Relaxed structures from a DFT study of interstitial Ga near the interface of amorphous HfO2 on amorphous In3GaZn2O8

They can include metastable forms and reference structures, such as a clean host or a free molecule. Learned potentials proposed many of the starting structures, and made any amorphous part.

A periodic cell (Ga21Hf80In60O320Zn40, charge +1), relaxed in HSE06:
521
Lattice="11 11 0 -11 11 0 0 0 26.6804" pbc="T T T"
Ga 2.108 5.937 0.019
In 1.662 20.195 0.213
O 4.072 5.669 0.295
In 1.639 9.252 0.316
O 4.303 16.704 0.291
O 5.054 10.998 0.505
O -6.239 11.032 0.572
O -7.572 8.236 0.687
O 3.433 8.268 0.69
Ga 0.628 3.87 0.836
Ga 0.773 15.035 0.758
In -1.446 1.695 0.852
O -0.561 5.378 0.931
O -0.545 16.354 0.934
O 0.808 2.023 1.017
In -1.375 12.765 0.956
Zn 5.134 12.847 1.114
O 0.373 18.734 1.075
O 0.18 7.919 1.21
Zn -6.026 12.832 1.198
O -4.038 5.221 1.413
Zn -4.194 7.306 1.375
O -3.631 9.659 1.422
O -2.265 7.301 1.532
Zn 6.928 7.444 1.49
O 7.422 9.653 1.462
O -4.05 16.318 1.489
O -2.149 18.331 1.589
In -1.454 9.339 1.813
In -1.379 20.36 1.774
In -6.194 9.466 1.942
In 4.843 9.512 1.931
O 0.559 13.544 1.909
O 0.72 21.129 1.912
O 0.702 10.243 1.966
In 1.904 11.93 1.992
O 1.896 15.991 1.973
In 3.624 17.455 2.061
Ga 0.69 6.346 2.241
In 3.729 6.557 2.192
In -2.178 5.25 2.336
Zn -3.798 11.388 2.277
In -9.193 11.897 2.345
Zn 7.229 11.357 2.384
In -2.149 16.258 2.387
Ga 0.685 17.4 2.364
O 1.34 4.394 2.523
O -1.794 11.364 2.485
O 9.247 11.378 2.452
O 3.59 13.105 2.451
O 6.542 13.268 2.496
Zn -5.112 15.076 2.463
Zn 5.907 15.073 2.506
O -7.472 13.115 2.568
O -4.608 13.238 2.57
O -1.646 3.205 2.731
O -5.672 7.571 2.734
O 5.386 7.634 2.816
O -1.866 14.194 2.789
O 3.117 10.319 2.946
O -7.895 10.331 3.042
O 2.051 7.201 3.214
O 2.092 18.251 3.238
Zn 2.999 14.769 3.288
O 4.521 4.999 3.443
O -5.207 10.624 3.532
O 4.568 15.998 3.455
Zn 3.014 3.702 3.56
O -0.547 6.011 3.64
O 5.768 10.678 3.563
In 1.493 9.138 3.671
O -0.54 16.977 3.665
In 1.517 20.114 3.717
O -0.784 9.083 3.898
Zn -6.705 11.77 3.881
Zn 4.188 11.772 3.873
Zn 7.894 13.468 3.946
O -0.749 20.123 3.895
Zn -3.252 13.409 4
In -0.026 14.345 4.005
O 0.67 1.49 4.122
In 0.029 3.769 4.099
O -3.145 5.591 4.231
O 0.642 12.292 4.311
O -3.139 16.634 4.271
In -1.063 11.102 4.524
In 10.018 11.193 4.475
In -5.277 6.556 4.651
In 5.793 6.585 4.723
In -1.806 7.383 4.682
In -1.757 18.41 4.699
O 1.827 14.951 4.778
O -3.768 8.065 4.88
O 7.28 8.106 4.89
O 8.065 11.689 4.919
O -3.002 11.658 4.964
O 1.912 3.765 5.182
In 6.645 9.951 5.339
In -4.386 9.913 5.351
O -7.494 12.336 5.487
O 3.454 12.317 5.507
O -1.207 3.764 5.697
O 3.832 6.906 5.683
O 1.816 9.209 5.713
O -3.94 14.089 5.711
O 7.085 14.091 5.652
O -1.206 14.683 5.653
O 3.829 17.88 5.69
O 1.825 20.131 5.743
Ga -2.956 4.679 5.887
Ga -2.913 15.647 5.873
In -9.433 12.553 6.16
In 2.586 16.243 6.216
O -6.296 9.718 6.333
O 4.731 9.719 6.318
In 1.51 12.157 6.253
O -0.186 0.197 6.433
In 2.658 5.302 6.403
O -4.712 5.5 6.357
O -4.704 16.494 6.396
Ga -7.649 8.436 6.541
Ga 3.344 8.481 6.52
O -0.345 11.022 6.53
O -1.141 7.929 6.558
O -1.118 19.005 6.566
Ga -6.794 11.407 6.931
Ga 4.245 11.412 6.92
In 7.637 12.446 6.937
Zn 5.495 14.583 6.875
Zn 0.323 20.269 6.94
Zn 0.303 9.155 6.973
In -3.388 12.408 6.971
Zn -5.48 14.578 6.955
O -3.576 10.346 7.221
O 7.453 10.387 7.199
O -5.45 12.554 7.416
O 5.568 12.576 7.383
O -2.173 16.348 7.438
O -2.238 5.342 7.49
O 1 5.596 7.533
O 3.815 15.24 7.495
O 1.014 16.525 7.479
O 3.865 4.254 7.628
In -0.447 4.057 7.721
In -0.43 14.986 7.67
O 2.713 11.282 7.898
O -8.312 11.387 7.916
O 0.841 13.26 7.925
Ga -1.845 18.082 7.938
O 0.858 2.372 7.957
Ga -1.884 7.079 7.965
O -1.913 2.326 8.062
O -1.927 13.304 8.073
Zn -4.633 6.05 8.179
Zn -4.606 17.048 8.213
O 2.838 8.116 8.257
O 2.858 19.12 8.293
In -0.609 0.652 8.521
In -0.694 11.571 8.569
O 7.54 7.573 8.739
O -3.497 7.573 8.757
O -4.638 15.081 8.85
O 6.324 15.076 8.806
O 0.475 20.805 8.835
O 0.475 9.754 8.863
Zn 1.468 6.766 9.047
Zn 1.467 17.745 8.969
In -3.984 9.679 9.115
In 7.042 9.678 9.086
O -0.624 7.034 9.31
O -0.591 18.035 9.289
Zn -5.576 12.311 9.429
Zn 5.425 12.342 9.408
Zn 2.123 12.943 9.364
Zn -8.822 12.955 9.357
In -8.38 9.833 9.506
In 2.615 9.798 9.52
In 4.291 15.469 9.54
O -6.021 10.388 9.593
O 5.013 10.408 9.559
In 4.356 4.47 9.663
O -1.962 10.038 9.745
O 9.049 10.056 9.72
O -3.706 12.215 9.725
O 7.29 12.265 9.719
In -2.99 3.362 9.754
O -0.982 4.256 9.812
O -5.74 6.411 9.828
In -2.959 14.338 9.757
O -0.965 15.243 9.788
O 5.3 6.422 9.872
O -6.981 13.457 9.935
O 3.979 13.459 9.887
O 2.646 16.665 10.242
Ga -0.497 19.828 10.243
O 2.68 5.688 10.287
Ga -0.511 8.807 10.272
O -0.554 1.218 10.496
O -0.576 12.203 10.518
O 1.298 8.041 10.728
O 2.31 11.454 10.739
O 1.315 19.063 10.696
Ga -1.221 5.921 10.802
O -8.677 11.464 10.751
Ga -1.198 16.917 10.777
In -4.014 7.061 10.997
In 7.028 7.075 11.015
O 6.632 9.085 11.145
In 3.76 18.208 11.086
O 1.667 2.986 11.201
O -3.009 5.274 11.17
In 3.81 7.201 11.16
O -4.375 9.082 11.171
In 8.548 11.583 11.219
O 1.647 13.969 11.193
O -2.982 16.278 11.179
O -1.86 7.671 11.349
In -2.469 11.574 11.261
O -1.836 18.677 11.327
O 3.562 9.163 11.531
Ga 5.156 10.144 11.521
In -0.377 3.04 11.573
O -7.454 9.153 11.573
Ga -5.86 10.131 11.563
In -0.389 14.037 11.579
O -2.473 2.706 11.762
Zn -10.24 11.394 11.838
Zn 0.755 11.387 11.847
O -2.485 13.702 11.767
In -7.434 12.922 11.947
In 3.553 12.925 11.927
O 4.068 4.096 12.105
In 2.041 4.802 12.125
O -0.208 9.697 12.102
O 4.033 15.07 12.104
In 2.027 15.798 12.104
O -0.199 20.706 12.082
O -0.122 5.248 12.175
O -5.574 11.883 12.242
O 5.415 11.89 12.215
O -0.129 16.237 12.165
O -5.623 6.769 12.533
O 5.425 6.771 12.581
In 1.313 8.335 12.798
In 1.329 19.338 12.775
Zn -2.958 4.206 12.897
Zn -2.945 15.217 12.902
O -2.936 10.708 13.04
O 8.056 10.711 12.994
O -0.156 1.535 13.148
In -1.89 8.804 13.1
In -1.871 19.815 13.083
O 2.614 6.623 13.191
O -0.177 12.523 13.155
O 2.571 17.597 13.182
Ga 5.008 5.107 13.279
Ga 4.957 16.116 13.256
O -8.369 12.022 13.584
O 2.617 12.01 13.576
O -5.8 9.86 13.688
O 5.196 9.865 13.667
O -4.598 15.076 13.806
O 6.385 15.125 13.786
O -0.306 7.503 13.871
O -0.3 18.507 13.854
O 1.245 3.956 13.967
Zn -5.145 8.048 13.981
Zn 5.878 8.075 14.032
O 1.229 14.95 13.954
O -3.285 7.743 14.099
O 7.738 7.772 14.109
Hf -4.636 11.412 14.226
Hf 6.364 11.418 14.183
Zn -7.631 10.371 14.347
O -1.807 4.608 14.408
Hf -0.032 5.59 14.368
Zn 3.382 10.376 14.355
O -1.804 15.618 14.413
Hf -0.027 16.601 14.372
Hf 1.199 2.043 14.691
O -8.773 8.777 14.661
O 2.219 8.786 14.682
Zn 9.8 11.746 14.673
Zn -1.221 11.761 14.699
Hf 1.183 13.055 14.674
O 4.335 5.307 15.009
O 4.312 16.313 14.998
O -5.791 12.921 15.111
O 5.214 12.94 15.067
Hf 3.158 6.994 15.323
Hf 3.122 18.009 15.349
O -10.496 10.977 15.384
O 0.5 10.989 15.404
O -2.918 11.437 15.408
O 8.086 11.447 15.353
Zn -2.725 6.725 15.571
Zn -2.713 17.732 15.571
O -0.559 2.449 15.656
O -6.111 7.977 15.682
O 4.876 8.017 15.708
O -0.567 13.461 15.66
Hf 5.818 14.917 15.748
O 1.486 5.957 15.821
Hf -5.168 14.878 15.777
O 1.479 16.923 15.833
O -1.002 5.954 16.247
O -5.135 10.762 16.2
O 5.869 10.776 16.181
O -8.537 13.388 16.246
O 2.466 13.371 16.223
O -7.883 10.721 16.303
O 3.15 10.694 16.339
O 7.486 13.816 16.345
O -1 16.963 16.261
Hf -1.75 3.868 16.42
O -4.058 5.459 16.388
O -3.514 13.794 16.398
Hf -1.758 14.889 16.433
O -4.017 16.427 16.378
Hf 1.356 9.745 16.646
Hf -9.646 9.761 16.686
Hf 4.348 12.242 16.806
Hf -6.657 12.201 16.862
O -3.355 7.944 17.066
O 7.613 7.936 17.076
Hf -5.188 8.926 17.209
O 2.508 7.83 17.293
Hf 5.819 8.981 17.274
Hf -3.207 11.906 17.336
Hf 7.797 11.925 17.269
O 4.662 14.412 17.33
O 2.493 18.84 17.285
O -0.197 19.294 17.338
O -0.198 8.286 17.367
O -6.329 14.395 17.356
O 0.147 4.124 17.586
Hf 0.6 6.393 17.632
O 9.481 10.695 17.643
O 0.118 15.112 17.597
O -1.495 10.679 17.663
Hf 0.642 17.422 17.653
Hf 2.017 3.308 17.928
Hf 1.988 14.302 17.905
O -1.773 2.083 18.243
O -2.356 4.665 18.197
O -2.379 15.641 18.232
Hf -1.956 8.817 18.345
O -5.06 12.267 18.34
O 5.947 12.297 18.271
O -1.768 13.052 18.286
Hf -3.929 17.023 18.344
Hf -1.946 19.814 18.304
Hf -3.924 6.015 18.353
O 5.278 7.343 18.392
O -5.683 7.38 18.446
O -6.499 9.888 18.532
O -3.767 10.031 18.535
O 7.244 10.065 18.509
O 1.36 10.605 18.493
O -9.729 10.705 18.479
O 2.176 5.202 18.713
O 4.583 9.812 18.735
O -7.646 12.879 18.692
O 3.372 12.879 18.669
O 2.172 16.165 18.702
O 0.874 2.144 19.132
O 0.886 13.105 19.078
Hf 3.489 8.076 19.172
Hf -0.473 11.543 19.23
Hf 10.433 11.561 19.267
Hf -0.941 3.68 19.427
Hf -7.405 8.15 19.388
Hf -5.761 14 19.441
Hf 5.202 13.984 19.404
Hf -0.956 14.655 19.437
O 6.047 15.747 19.363
O -5.013 15.816 19.365
O -0.332 5.865 19.508
O -2.654 7.186 19.482
O -0.33 16.865 19.506
O -2.664 18.194 19.492
O 1.438 7.718 19.734
O 1.491 18.705 19.75
O -0.899 20.432 19.898
O -0.971 9.5 20.003
Hf -5.126 10.704 20.038
Hf 6.22 10.986 20.144
Hf 2.618 11.581 20.067
Hf -8.552 11.68 20.102
O 6.789 13.237 20.465
O -4.208 13.425 20.547
Hf 1.502 5.769 20.626
O 3.649 6.655 20.609
Hf 1.521 16.769 20.623
O 3.622 17.546 20.621
O -1.172 2.003 20.702
O -2.327 4.486 20.699
O 2.944 9.592 20.736
O -8.331 9.716 20.745
O 4.547 12.039 20.748
O -1.119 12.875 20.724
O -6.518 12.033 20.751
O -2.277 15.463 20.758
O -5.969 9.055 20.93
O 0.761 11.13 20.981
O -10.414 11.187 21.022
O 0.501 14.964 21.007
O 0.472 4.024 21.062
Hf -1.726 6.328 21.125
O 7.942 10.848 21.078
O -6.779 14.69 21.092
O 4.314 14.682 21.119
Hf -1.726 17.33 21.134
Hf 0.75 9.073 21.178
Hf 0.647 20.061 21.195
O -3.709 10.632 21.399
O 5.804 9.563 21.643
O 2.329 12.922 21.637
O -8.75 12.929 21.748
O 0.087 6.998 21.866
Hf 7.466 14.407 21.911
O 0.081 17.946 21.883
Hf -3.536 14.473 22.024
Hf 0.266 2.132 22.136
Hf 4.373 5.515 22.133
O -2.995 7.598 22.055
Hf 0.381 13.122 22.052
O -3.013 18.565 22.108
Hf 4.395 16.497 22.198
O -4.582 5.141 22.37
O -4.633 16.181 22.39
O 2.262 5.725 22.521
Hf 7.912 9.537 22.538
O 2.257 16.622 22.51
Hf -7.147 9.144 22.613
Hf 4.024 9.203 22.622
Hf -2.799 9.5 22.644
Hf -6.891 13.161 22.622
Hf 4.113 13.175 22.643
O -0.961 20.356 22.69
O 1.974 8.629 22.817
O -0.774 9.373 22.786
O 1.923 19.542 22.835
O -2.119 5.403 23.038
O -2.187 16.327 23.087
O -2.132 2.611 23.209
O -6.22 7.338 23.221
O -6.963 11.095 23.154
O 3.988 11.111 23.156
O 6.17 13.285 23.164
O 4.792 7.305 23.273
O -4.869 13.355 23.293
O -2.173 13.583 23.303
O 4.007 4.074 23.543
O 4.036 15.056 23.602
O 0.533 0.666 23.732
Hf 1.229 6.972 23.709
O 0.6 11.664 23.715
Hf -3.759 6.55 23.761
O 0.397 14.217 23.796
Hf -3.778 17.55 23.786
Hf 1.302 17.824 23.808
O 0.377 3.211 23.878
O -3.738 8.606 24.23
O 8.473 10.831 24.157
O -2.419 10.887 24.239
O 7.112 8.571 24.297
Hf -1.331 4.217 24.512
Hf -1.313 15.158 24.538
Hf -0.591 21.161 24.545
Hf 7.491 12.662 24.613
O 3.191 12.922 24.614
Hf -0.508 10.241 24.671
Hf -3.518 12.672 24.707
O -7.178 9.16 24.785
O 3.883 9.211 24.789
O -7.717 13.02 24.78
O -0.078 5.944 24.907
O 6.063 11.185 24.878
O -0.112 16.852 24.901
O -5.255 5.789 24.978
O 2.713 6.509 25.027
O -4.909 11.157 24.997
O 2.771 17.279 25.023
O 5.702 5.71 25.058
O 0.583 8.524 25.248
O 0.479 19.423 25.184
O -3.072 3.509 25.345
Hf -6.958 11.106 25.266
Hf 4.08 11.161 25.268
Hf 1.137 12.888 25.268
Hf 1.027 1.814 25.408
O -2.608 6.217 25.45
Hf 3.975 4.037 25.504
Hf 4.546 7.4 25.513
O -2.981 14.472 25.508
O -2.653 17.202 25.504
Hf -6.536 7.345 25.55
Hf 3.794 15.265 25.573
O -0.455 0.512 26.033
Hf -3.713 9.832 26.032
Hf 7.229 9.873 26.048
O -8.845 11.067 26.096
O -0.608 3.168 26.191
O 2.057 3.935 26.236
O -1.738 9.114 26.166
O -0.166 11.529 26.193
O -0.445 14.078 26.199
O -1.789 20.088 26.17
Zn -4.317 4.618 26.288
O 2.094 14.511 26.277
Zn -4.131 15.742 26.344
Hf -1.013 18.086 26.327
Hf -1.055 7.105 26.352
O 5.219 14.127 26.377
O -4.999 8.278 26.536
O 2.36 11.276 26.514
O -5.637 14.092 26.478
O 5.977 8.264 26.648
O -3.064 11.925 26.638
O 7.831 11.938 26.567
